Simulation summary

Ru at the (210)[001] Σ5 STGB of bcc W, substituted for W, areal solute concentration 1.11 atoms/nm² by LAK + Landauer transport (remark: the same calculation in r2SCAN missed its lab check on pure metals' clean boundaries; may not be converged) -> specific resistance added to the clean boundary's 0.010 fΩ m², specific resistance 1.60 fΩ m², mean electron reflection probability 54.5 %, Landauer conductance per area 0.3399 ×10¹⁵ S/m²